Q: What does PET-MAD-S 1.6+D3(BJ) (machine-learned potential) give for SnPtS4 (space group P2/m)?
A: The alloy formation enthalpy from the P-3m1 parent compounds SnS2 and PtS2 is 1.512 meV atom⁻¹.